## isolated Sb adatom on Mo(100)
r2SCAN+rVV10 results
remark: this method missed its lab check on barriers; probably depends on the cell's size; the slab's magnetism may be an artefact
exchange diffusion barrier with a surface atom: 1.776 eV

## gaseous Zr(OMe)3(OSiMe3), name: trimethoxo(trimethylsiloxo)zirconium
binary-encounter-Bethe (BEB) theory on G0W0 levels//ωB97X-D3(BJ) results
remark: not checked against measurements
total cross section for ionization by electron impact at 70 eV: 34.1 Å²
total cross section for ionization by electron impact at 100 eV: 33.5 Å²
total cross section for ionization by electron impact at 200 eV: 27.0 Å²
total cross section for ionization by electron impact at 500 eV: 16.0 Å²
total cross section for ionization by electron impact at 1000 eV: 9.75 Å²

## breaking of the Sc-N bond in a cluster model of ScN, ScF2(H2O)-NHSc(OH)2(H2O), on reaction with HF2⁻ in the aqueous phase, 3 extra explicit H2O, [etchant] = 1 M, incoming ligand coordinates to the metal first
LC-ωPBE-D3(BJ)/SMD//B3LYP-D4 results
remark: this method missed its lab check; includes the metal's uptake of water; the metal may hold too few waters; forms with a further bridge, which can be much lower, were left out
ΔG of the product complex vs. separated reactants (25 °C): -194.9 kJ/mol

## dried amorphous SiO2 surface with strained, exposed Si and a free OH density of 1.4 nm⁻², C atom (bonded to 2 H and 2 C; C-C 1.52 to 1.54 Å) of intact adsorbed (benzene)(1,3-cyclohexadiene)ruthenium, surface coverage 0.69 nm⁻²
r2SCAN+rVV10 results
remark: one small patch, and a learned potential made the glass; the surface is metastable, as it has a lower form
C–H bond length: 1.09 Å
vertical distance above the highest heavy atom of the adsorbate-free surface: 0.8 Å

## the aqueous cleavage of the In-O bond of In(OH)2(H2O)-OSn(OH)3 (a cluster model of an oxide of In, Ga, Zn or Sn, such as IGZO or ITO) by OH⁻, 3 further explicit waters, etchant at 1 mol/L, hydrolysis
r2SCAN-D4/SMD//B3LYP-D4 results
remark: this method missed its lab check; includes the metal's uptake of water; the metal may hold too few waters; forms with a further bridge, which can be much lower, were left out
free energy of the activated complex relative to the isolated reactants, In-O rupture and H transfer, 25 °C: -102.6 kJ/mol
ΔG of the product complex vs. separated reactants (25 °C): -111.7 kJ/mol

## ordered Sc0.125Al0.875N (Cm), Cd_Sc center, alloy with an ordered atomic arrangement
HSE06 hybrid DFT results
remark: not checked against measurements
full width at half maximum of the emission band at 300 K for electron capture at charge 0: 0.53 eV

## reaction Ti(N(CH3)2)2Cl2* → Ti(N(CH3)2)2Cl* + Cl* on Al-terminated Al3Ti(110) precovered with 17.1 H per nm², supercell area of 1.4 nm²
rev-vdW-DF2 results
remark: this method missed its lab check on clean surfaces' barriers; the barrier may be far too high, as the path may not begin at the reactant's lowest pose; the layer rearranges into a higher form than its reference, and a lower one may exist; the search may have missed a lower arrangement of the layer; any barrier to entering the layer is left out
E_a,app (from the gas-phase reactant): -0.77 eV

## substitutional Zn on an Hf site near the amorphous HfO2/amorphous InGaZn4O7 interface, z = 1.0 Å into a-HfO2 (z = 0 at interface 2), bonding neighbors: 7 O
r2SCAN meta-GGA results
remark: one site in one model; a metastable level in HSE06; involves a charge at which the stack's own anions bond to each other; the same calculation in HSE06 missed its lab check
Fermi level above the amorphous InGaZn4O7 VBM at which charge states 0 and -1 have equal formation energy: 1.06 eV

## SiH3SiHSiH3 adsorbed on Si-terminated NbSi2(10-12) precovered with 7.8 CH3O per nm², 1.53 nm² cell
optB88-vdW//rev-vdW-DF2 results
remark: the same calculation in rev-vdW-DF2 missed its lab check on clean surfaces; the surface itself rearranges; the layer rearranges into a higher form than its reference, and a lower one may exist; an adsorbed state may be short-lived
change in adsorption energy relative to the clean surface (positive = weaker binding): 2.14 eV

## hafnium dioxide (HfO2) (Pca2_1), nearest-neighbor N_O–Ta_Hf pair, charge +1, spin 1/2, on the O site with 3 Hf at a mean 2.10 Å, about C1 symmetry, nucleus: O with 1 Ta at 2.14 Å and 3 Hf at 2.16 to 2.28 Å, 2.63 Å from the atom with the most spin
r2SCAN on HSE06 geometries results
remark: the electron may be partly the host's own
eQV_zz/h at the ¹⁷O nucleus: -2.58 MHz
integrated spin magnetization in the atom's Voronoi volume: 0.045 electrons

## zirconium monocarbide (ZrC) (Fm-3m), Pd diffusing by the vacancy mechanism, replacing carbon, with a carbon-site vacancy as its partner
r2SCAN meta-GGA results
remark: this method missed its lab check
activation energy of diffusion at a fixed vacancy concentration: 3.09 eV

## initially bare GaN(10-10), after replacing 2 N by 3 O at 1.0 places per nm², 0.99 nm² supercell
r2SCAN+rVV10 results
change in vacuum level on surface modification, aligned to the potential in the slab interior: 0.48 eV

## 3C-carborundum (F-43m), Co_Si center, M_tot = 4 μ_B at q = -1, M_tot = 3 μ_B at q = -2
HSE06 hybrid DFT results
remark: the spin is unsure
offset ΔQ of the potential energy curve minima for charge states -1 and -2: 0.47 amu^½ Å
largest shift in atomic position between the relaxed -1 and -2 charge states: 0.04 Å

## F-covered AlN(0001) (3 F per 4 topmost Al), In atom (bonded to 2 C, and to F of the surface) of intact adsorbed InMe3, surface coverage 1.00 nm⁻²
r2SCAN on r2SCAN+rVV10 geometries results
remark: the slab has an unscreened polarization field; partly dissociated, with a bond stretched by over 18%; at best metastable, as a reacted form is lower; a bond of the surface opens
Bader effective charge of indium in the ground state: 1.39 e
Bader atomic charge q(In) in the core-hole final state, hole charge counted: 1.78 e
screening electrons gained by the adsorbate with the core hole (Bader count, which overstates charge transfer): 0.17

## amorphous Ga2O3, O atom (bonded to 3 Ga; 3.93 Å from the defect) at an O vacancy (charge +2; the missing O was bonded to 3 Ga; nearest metals Ga at 2.2 Å, Ga at 2.5 Å, Ga at 2.5 Å, Ga at 3.0 Å and Ga at 3.6 Å)
LAK on r2SCAN geometries results
remark: such values missed their lab check; a learned potential made the glass
electric quadrupole coupling constant C_Q of the O-17 nucleus: 5.04 MHz

## short-circuited metal-ferroelectric-metal capacitor of P4mm PbTiO3(001) with NbO2-terminated SrNbO3(001) as the metal, 17 cation planes thick, ending in PbO, cubic perovskite SrNbO3 strained to fit the film, started as one domain, polarity named as it started
TASK on r2SCAN+rVV10 geometries results
remark: the same calculation in HSE06 missed its lab check; the film split into two opposed domains, so its polarization and field are only means; the relaxation didn't fully converge; sensitive to the k-mesh; sensitive to spin; carriers spilled into the film in r2SCAN+rVV10, so barriers and fields reflect a pinned band edge, not the interface; rough, as the potential in the film isn't linear
electron Schottky barrier height with polarization pointing away from the interface: -0.47 eV
electron barrier Φ_e at the interface with positive bound polarization charge: -0.70 eV
Φ_p (P pointing away from the interface): 2.84 eV
p-type SBH (polarization into the interface): 3.08 eV

## missing Si atom close to the HfO2/Si(001) heterointerface, 1.6 Å into the Si from interface 2, the lower (001) face of Si against HfO2, at a site bonded to 4 Si
HISS results
remark: one site in one model; shallow levels aren't counted; the defect moves or rebonds away from this site; includes a wider rearrangement of the stack; a charge may be bound only by the small cell
equilibrium trap charge state with E_F at E_v of Si: 2 e
thermodynamically stable charge state for E_F at the Si CBM: -2 e

## amorphous Ga-Zn oxide (Ga:Zn = 2:1), Zn atom (bonded to 4 O; 3.92 Å from the defect) at an O vacancy (charge 0; the missing O was bonded to 2 Ga and 1 Zn; nearest metals Zn at 1.5 Å, Ga at 1.6 Å, Ga at 1.8 Å, Ga at 3.1 Å and Ga at 3.3 Å)
LAK on r2SCAN geometries results
remark: such values missed their lab check; a learned potential made the glass
electric quadrupole interaction constant C_Q(⁶⁷Zn): 24.6 MHz

## ordered Hf0.5Zr0.5O2 (Cmmm), Ar_i center, using elemental reference phases for the atomic chemical potentials
HSE06 hybrid DFT results
remark: a lower state may be missing; the guest may have taken a host atom's site; not checked against measurements
E_f(q = +2, E_F = E_VBM): 2.88 eV

## amorphous In-Zn oxide (In:Zn = 5:1), O atom (bonded to 3 In; 1.62 Å from the defect) at interstitial H (charge -1; as a hydroxyl; nearest metals Zn at 2.5 Å, In at 2.7 Å, In at 2.9 Å, In at 2.9 Å and In at 3.1 Å)
r2SCAN meta-GGA results
remark: not checked against measurements; a learned potential made the glass; it may ionize in a larger cell; metals trap two of the electrons, and in HSE06 such forms are almost never as stable as charge +1; includes a lasting rearrangement of the glass; without the cell's charged background, about 0.2 eV higher per unit of positive charge; with the core hole its sign may differ
initial-state ΔBE(O 1s) vs. the O mean in the defect-free film: -0.22 eV
O 1s BE shift (initial state only, same atom, defective minus pristine): 0.20 eV

## clean Cu2O(111), N atom (bonded to 2 C and Si, and to Cu of the surface) of intact adsorbed SiMe2(NMe2)2, surface coverage 0.81 nm⁻²
r2SCAN on r2SCAN+rVV10 geometries results
remark: another termination may be more stable; the surface is metastable, as it has a lower form
Bader effective charge of nitrogen in the ground state: -1.40 e
Bader atomic charge q(N) in the core-hole final state, hole charge counted: -1.28 e
screening electrons gained by the adsorbate with the core hole (Bader count, which overstates charge transfer): 0.24

## monoclinic (P21/c) ZrO2 with Mg on 6.25% of the cation sites and Ta on 12.5% of the cation sites, stress-free, one quasi-random Zr26Ta4Mg2O64 cell
DFT-LDA results
remark: not checked against measurements
energy referenced to the polar Pca21 structure: -50.3 meV per formula unit

## atomic I adsorbed on Si-terminated TaSi2(10-12) precovered with 7.9 Br per nm², 1.53 nm² cell
r2SCAN+rVV10//rev-vdW-DF2 results
remark: the same calculation in rev-vdW-DF2 missed its lab check on clean surfaces; the surface itself rearranges; the layer rearranges into a higher form than its reference, and a lower one may exist; an adsorbed state may be short-lived; the layer has a lower arrangement that the search missed; may include a further rebuilding of the surface
energy of adsorption (negative = exothermic): -1.72 eV
change in adsorption energy relative to the clean surface (positive = weaker binding): 1.09 eV

## aqueous cleavage of the Zn-O bond of Zn(OH)(H2O)2-OSn(OH)3 (a cluster model of an oxide of In, Ga, Zn or Sn, such as IGZO or ITO) by HF with H3O⁺, pathway with the new ligand coordinating to the metal first, 3 additional explicit waters, preformed etchant complex at 1 mol/L
ωB97M-V/C-PCM//B3LYP-D4 results
remark: this method missed its lab check; includes the metal's uptake of water; the metal may hold too few waters; forms with a further bridge, which can be much lower, were left out
ΔG of the product complex vs. separated reactants (25 °C): -165.6 kJ/mol